- CsO3Cl (Pmn21), (100) surface, 6.6 Å film: HSE06@PBE computed band gap 6.5 eV